| Compound | Space group | System | Theory | Remark | Result | expt. |
|---|---|---|---|---|---|---|
| tetragonal Ba2SbF | P4/mmm | - | PBEsol | - | formation energy -2.06 eV atom⁻¹ | - |
| In8TeSSe6 | Cm | -1.6% biaxial strain in the (100) plane | PET-MAD-S 1.6+D3(BJ) (machine-learned potential) | - | strain energy 3.959 meV per atom; direction-averaged in-plane stress σip (positive for tension) -1.403 GPa | - |
| trigonal InAuSeTe | P3m1 | at a pressure of 8 GPa | PBE | - | relative volume change -13.19 % | - |
| Au4In7Sb | Amm2 | at 4 GPa | PBE | - | density of states within about 0.4 eV of the Fermi energy 0.311 states/eV per atom | - |
| tetragonal GaSc2InN4 | I-4m2 | [100], [001] shear strain component = +4.5% | PBE | - | calculated band gap 1.53 eV | - |
| PbGeP2 | R3m | - | WC | doubtful: the gap is so narrow that the bands may be crossed or inverted | calculated direct gap Eg,dir 0.177 eV | - |
| MgCd2TeO6 | Fm-3m | - | r2SCAN | - | formation energy -1.43 eV atom⁻¹ | - |
| Gd2SSe2 | P-6m2 | - | PBE | - | volumetric mass density 5.394 g/cm³; ⟨dNN⟩ 2.804 Å; unit-cell edge length a 4.435 Å; length of lattice vector c 9.120 Å; mean distance between the Gd site and its first-shell neighbors 2.875 Å | - |
| tetragonal ordered Hf0.5Zr0.5O2 | I41/a | - | PBE | doubtful: it includes the strain energy of another functional's geometry | formation energy -3.47 eV atom⁻¹ | - |
| orthorhombic ordered Ge0.3Si0.7 | Imm2 | at a pressure of 6 GPa | GFN1-xTB (tight binding) | - | atomic volume 21.3 Å^3/atom | - |
| tetragonal ordered Hf0.75Ti0.25O2 | P-4m2 | at a pressure of 12 GPa | PBE | - | relative volume change -5.945 % | - |
| SiO2 | P6422 | -1.2% biaxial strain in the (11-20) plane | PBEsol | doubtful | hole conductivity effective mass (directional harmonic mean) 2.428 m_0 | - |
| tetragonal SnRuBa2O6 | P4/mmm | - | PBEsol | - | magnetic moment 0.17 Bohr magnetons per atom | - |
| trigonal HgPb5S3Te3 | P3m1 | - | MS2 | - | atomic volume 37.2 Å^3/atom | - |
| CsLuSn2O6 | Amm2 | at 1.5 GPa | r2SCAN | - | electron effective mass 0.22 m_0 | - |
| hexagonal Al3Nb2C4 | P63/mmc | - | SevenNet-l3i5 (machine-learned potential) | - | minimum optical phonon frequency ω_min at the Γ point (imaginary modes negative) 51.16 cm⁻¹ | - |
| monoclinic GaIn2N3 | Cm | -1.5% (010) biaxial strain | PBEsol | doubtful: the gap is so narrow that the bands may be inverted | electron effective mass 0.04 m_0 | - |
| YBiAl2O6 | R32 | - | r2SCAN | - | hole conductivity effective mass (directional harmonic mean) 1.249 m_0 | - |
| orthorhombic ordered InP0.8As0.2 | Imm2 | - | SCAN | - | calculated band gap 0.50 eV | - |
| monoclinic PbSi7 | Cm | - | AM05 | - | calculated band gap 0.00 eV | - |
| trigonal SnO2 | P3221 | - | PBE+D3 | - | calculated band gap 1.88 eV | SnO2 (P42/mnm): band gap 3.47 eV (298 K) |
| tetragonal FeZnO2 | P4/mmm | - | r2SCAN | - | total DOS at the Fermi energy 0.597 states/eV per atom; Fermi-surface average of vF 2.130 10⁵ m/s; spin polarization P close to the Fermi level -97.83 %; maximum local spin moment 3.498 Bohr magnetons | - |
| ordered Sn0.25Ge0.75Se | - | free-standing 2D crystal, biaxial strain ε∥ = -1.6% | rSCAN | doubtful: it relaxed to a cell whose proportions differ from the given one's by over 8% | hole conductivity effective mass (directional harmonic mean) 0.264 m_0; strain energy 3.943 meV per atom; mean in-plane 2D stress (positive = tensile) -0.843 N/m | - |
| rhombohedral AlGa2ScO6 | R3 | - | WC | - | atomic volume 10.0 Å^3/atom | - |
| orthorhombic Pb2SbNbO6 | Pmm2 | - | LAK | doubtful: it includes the strain energy of another functional's geometry | formation energy -1.90 eV atom⁻¹ | - |
| trigonal MoNbN2 | P3m1 | at a pressure of 4 GPa | PET-MAD-S 1.6 (machine-learned potential) | - | atomic volume 12.3 Å^3/atom | - |
| cubic RuVSi | F-43m | - | PBEsol | - | C44 45.84 GPa; Poisson's ratio (Voigt–Reuss–Hill average) 0.409; vL (polycrystal) 6.141 km/s; polycrystalline shear wave velocity 2.409 km/s; Debye temperature from elastic wave velocities 328.4 K | - |
| trigonal In2BNAs2 | P3m1 | - | PBE | - | formation energy 0.10 eV atom⁻¹ | - |
| monoclinic BiSnNb | Cc | - | PET-OMat-S (machine-learned potential) | without LO-TO splitting | top zone-centre optical mode 204 cm⁻¹ | - |
| monoclinic NiPtMnFe | P2/m | - | PBEsol | not the ground state | average Mn-site bond length (12 nearest neighbors) 2.584 Å | - |
| rhombohedral ordered Sn0.125Ge0.125Si0.75 | R3m | at a pressure of 2 GPa | PET-MAD-S 1.6 (machine-learned potential) | without LO-TO splitting | top zone-centre optical mode 492 cm⁻¹ | - |
| hexagonal CdH2O2 | - | - | rev-vdW-DF2 | - | calculated direct gap Eg,dir 1.980 eV | - |